compound  space group  method  frequency of the lowest Γ-point optical mode [cm^-1]  maximum phonon frequency ω_max at Γ (with NAC) [cm^-1]
RhPS4  C2/m  r2SCAN+D4  105  615